First-principles data

gas-phase H⁺ formation via e⁻ + CHF=CH → H⁺ + CHFC + 2e⁻, parent molecule: 2-fluorovinyl radical
functional: r2SCAN-D4//ωB97X-D3(BJ)
remark: not checked against measurements
minimum energy thermochemically required for the reaction at 0 K: 17.99 eV